DFT results

compound, space group, method, result
Ca3LaIn4, R-3m, r²SCAN, N_3d(EF) of Ca in states/(eV·Ca atom) 0.36; N_5d(EF) of La in states/(eV·La atom) 0.78; N_4f(EF) of La in states/(eV·La atom) 0.13; N_5s(EF) of In in states/(eV·In atom) 0.039; N_5p(EF) of In in states/(eV·In atom) 0.50
calcium aluminum silicide CaAlSi, I4_1md, r²SCAN, N_3d(EF) of Ca in states/(eV·Ca atom) 0.41; N_3p(EF) of Al in states/(eV·Al atom) 0.28; N_3p(EF) of Si in states/(eV·Si atom) 0.20